amorphous In-Ga-Zn oxide (In:Ga:Zn = 3:2:1), O atom (neighbours In at 2.06 Å (which has 5 O), In at 2.07 Å (5 O), In at 2.08 Å (6 O); 2.41 Å from the defect) at an O vacancy (charge +2; the missing O was bonded to 4 In; nearest metals In at 2.4 Å, In at 2.4 Å, In at 2.6 Å, In at 2.7 Å and Ga at 3.3 Å), 1 eV broadening, energy scale calibrated to ZnO's measured peak by LAK with a full core hole on r2SCAN geometries (remark: not checked against measurements; a learned potential made the glass; includes a lasting rearrangement of the glass) => O K-edge XANES peak height (absolute cross section, peak 1 of 3) 1.00 Mb, cross section at the 2nd of 3 maxima in the O K-edge NEXAFS 0.79 Mb, O K-edge XAS peak height (absolute cross section, 3rd of 3 peaks) 0.34 Mb
In-Ga-Zn oxide (amorphous, 1:1:2 metal atomic ratio), O atom (neighbours Ga at 1.82 Å (which has 4 O), Ga at 1.86 Å (4 O), Zn at 2.03 Å (4 O)), defect-free, quenched sample 5, 1 eV broadening, energy scale calibrated to ZnO's measured peak by r2SCAN with half a core hole (remark: not checked against measurements; a learned potential made the glass) => O K-edge XANES peak height (absolute cross section, peak 1 of 2) 1.73 Mb, cross section at the 2nd of 2 maxima in the O K-edge NEXAFS 0.46 Mb
non-crystalline In-Ga oxide of metal composition In:Ga = 1:1, O atom (neighbours Ga at 1.83 Å (which has 4 O), Ga at 2.01 Å (6 O), In at 2.11 Å (5 O)), defect-free, quenched sample 5, 1 eV broadening, energy scale calibrated to ZnO's measured peak by r2SCAN with half a core hole (remark: not checked against measurements; a learned potential made the glass) => O K-edge XANES peak height (absolute cross section, peak 1 of 4) 0.92 Mb, cross section at the 2nd of 4 maxima in the O K-edge NEXAFS 0.93 Mb, O K-edge XAS peak height (absolute cross section, 3rd of 4 peaks) 0.96 Mb, absolute height of the 4th of 4 oxygen K-edge XAS peaks 0.70 Mb
In-Ga-Zn oxide (amorphous, 2:3:1 metal atomic ratio), O atom (neighbours Ga at 1.88 Å (which has 4 O), Zn at 1.94 Å (4 O), In at 2.33 Å (5 O); 1.53 Å from the defect) at an O vacancy (charge +2; the missing O was bonded to 2 In, 1 Ga and 1 Zn; nearest metals Ga at 1.7 Å, Zn at 2.1 Å, In at 2.4 Å, In at 2.5 Å and In at 3.5 Å), 1 eV broadening, energy scale calibrated to ZnO's measured peak by LAK with a full core hole on r2SCAN geometries (remark: not checked against measurements; a learned potential made the glass; includes a lasting rearrangement of the glass) => O K-edge XANES peak cross-section (only peak) 1.26 Mb